First-principles data

| Formula | Space group | Method | Minimum optical phonon frequency ω_min at the Γ point (imaginary modes negative) [cm⁻¹] |
|---|---|---|---|
| V2RuCoSi2 | R-3m | SevenNet-0 (machine-learned potential) | 110.0 |